Calculated properties

Q: What does optB88-vdW//rev-vdW-DF2 give for the reaction TiHBr3* + H* → TiBr3* + H2* on Al-terminated Al3Ti(110) (remark: the same calculation in rev-vdW-DF2 missed its lab check; the saddle is only one stage's, and another may be higher; DFT didn't follow the whole path)?
A: The E_act vs. separately adsorbed reactants is 0.91 eV.

Task: estimate the DFT (r2SCAN) result for a freestanding 3.11 nm thick membrane with (111) surface orientation, made of nickel disilicide (space group Fm-3m, No. 225) (atomic layers: 30, termination: Si on Ni (both surfaces), as-cut outer layer spacing: 0.78 Å).
Answer: electronic density of states at the Fermi energy, N(E_F) 0.270 states/(eV atom)